{"compound": "Ga3AlTeSeS2", "space_group": "No. 1", "system": "P1 ordered phase, 0% dissimilar pairs", "method": "MACE-MPA-0+D3(BJ) (machine-learned potential)", "volume [Å³/atom]": 24.3}
{"compound": "scrutinyite-type stannic oxide", "system": "-4.5% equibiaxial strain in (100), other strain components zero", "method": "r²SCAN", "mean distance to the nearest neighbour [Å]": 1.977, "shortest distance from Sn to its first shell of neighbours [Å]": 1.977, "longest distance from Sn to its first shell of neighbours [Å]": 2.072}